Crystal & Functional & Remark & Adsorption energy E$_{ads}$ (negative = bound) [eV] & Formation energy ΔE$_f$ with respect to gaseous CH$_4$ and H$_2$ [eV] \\
\hline
CH3CH2CH2CH3 adsorbed on Al/Ir-terminated IrAl(110) & r²SCAN+rVV10//rev-vdW-DF2 & the same calculation in rev-vdW-DF2 missed its lab check & -0.51 & 1.71 \\